First-principles data

crystal & space group & system & functional & remark & result \\
\hline
monoclinic zirconium dioxide & - & (Ta$_\text{Zr}$–Hf$_\text{Zr}$) defect complex, charge 0, spin 1/2, about C1 symmetry, nucleus: O with 1 Ta at 2.12 Å, 1 Hf at 2.16 Å and 2 Zr at 2.26 to 2.28 Å, 2.12 Å from the atom with the most spin & HSE06 hybrid DFT & - & ¹⁷O hyperfine coupling (A$_{xx}$ + A$_{yy}$ + A$_{zz}$)/3 1.53 MHz; ¹⁷O anisotropic hfi parameter (A∥ − a)/2 -2.85 MHz; ¹⁷O nuclear quadrupole coupling e²Qq/h 1.15 MHz; EFG asymmetry (V$_{xx}$ − V$_{yy}$)/V$_{zz}$ 0.81; ∫(ρ↑ − ρ↓) dV over the atom's Voronoi cell 0.030 electrons; net p-electron spin within the atom's projector augmented-wave sphere 0.003 electrons \\
alpha-quartz silica & - & (Mg$_\text{Si}$–Ge$_\text{Si}$) defect complex, charge -1, spin 1/2, about C1 symmetry, nucleus: O with 1 Si at 1.61 Å and 1 Ge at 1.74 Å, 2.86 Å from the atom with the most spin & r²SCAN on HSE06 geometries & HSE06, which gave the structure, may spread the hole too far; in a test radical the isotropic part was over 25% off the all-electron value & ¹⁷O hyperfine coupling (A$_{xx}$ + A$_{yy}$ + A$_{zz}$)/3 -1.30 MHz; ¹⁷O anisotropic hfi parameter (A∥ − a)/2 -5.00 MHz \\
anatase titanium dioxide & - & Cr$_\text{Ti}$, charge 0, spin 1, about C2v symmetry, nucleus: O with 1 Cr at 1.77 Å and 2 Ti at 2.04 Å, 1.77 Å from the atom with the most spin & PBEsol on HSE06 geometries & - & ¹⁷O hyperfine coupling (A$_{xx}$ + A$_{yy}$ + A$_{zz}$)/3 3.33 MHz; ¹⁷O anisotropic hfi parameter (A∥ − a)/2 5.66 MHz; ¹⁷O nuclear quadrupole coupling e²Qq/h 1.31 MHz; ∫(ρ↑ − ρ↓) dV over the atom's Voronoi cell -0.060 electrons \\
HfSiO4 & I41/amd & Cu on Hf's site, charge 0, spin 3/2, about Cs symmetry, nucleus: O with 1 Si at 1.67 Å and 1 Hf at 2.15 Å, 2.88 Å from the atom with the most spin & PBEsol on HSE06 geometries & a lower, rearranged state exists; the ground state is unsure & ¹⁷O hyperfine coupling (A$_{xx}$ + A$_{yy}$ + A$_{zz}$)/3 -7.76 MHz; ¹⁷O anisotropic hfi parameter (A∥ − a)/2 -26.2 MHz; ¹⁷O nuclear quadrupole coupling e²Qq/h -7.51 MHz; ∫(ρ↑ − ρ↓) dV over the atom's Voronoi cell 0.505 electrons \\